First-principles data

Experiment gives MgS (niningerite, Fm-3m) a formation enthalpy of -348 kJ/mol (298.15 K). wurtzite MgS (P63mc) was studied in DFT-r2SCAN, where its formation energy equals -1.65 eV per atom.
RhAg3S3 (R-3c, No. 167) was studied in DFT-HSE06, where its formation energy equals -0.33 eV per atom.
Within DFT-r2SCAN, V26Hf (Im-3m, No. 229) is found to have a formation energy of 0.00 eV per atom.
Rb2GeCl4 (Pnma, No. 62) was studied in r²SCAN+rVV10, where its formation energy equals -1.76 eV per atom.
Within DFT-r2SCAN, Pt19Ag6Au5B4 (Cm) is found to have a formation energy of -0.13 eV per atom.
HfPdO4 (P2/c, No. 13) was studied in DFT-r2SCAN, where its formation energy equals -2.03 eV per atom.
Th5La2LiCsSb8 (P3m1, No. 156) was studied in r²SCAN+rVV10, where its formation energy equals -1.12 eV per atom.
Within DFT-r2SCAN, VTa2N5 (Cmcm, No. 63) is found to have a formation energy of -1.02 eV per atom.